HSE12 predicts that a (100)-oriented AlB$_2$P$_2$As surface (space group No. 119) (d$_{slab}$ = 3.4 Å) has an ionization potential of 5.7 eV.

AM05 gives CsYLuBr$_7$ (space group No. 38) a cell volume per atom of 35 Å^3/atom.

PET-OMAD-S (machine-learned potential) gives In$_3$GaAl$_2$As$_2$P$_4$ (space group No. 8) a longitudinal wave speed c$_L$ in a polycrystal of 5.062 km/s, a polycrystalline shear wave velocity of 2.745 km/s and a Debye temperature from elastic constants of 318.0 K.

HISS gives a 2D sheet of ScSeCl (space group No. 59) (3-layer) a CBM depth below vacuum of 4.2 eV.